First-principles data

monoclinic HfO2 in P21/c, No. 14, Ta-on-Hf substitution neighboring a H interstitial defect, lowest-energy structure taken separately for each charge | DD-r2SCAN (remark: not checked against measurements) | Ω_rel at q = 0 -2.1 Å3 | dE_f/dε for biaxial strain in the (001) plane, tension positive, q = 0 -12 meV/% | dE_f/dε (uniaxial stress ∥ [100], tensile ε > 0, q = 0) 4 meV/%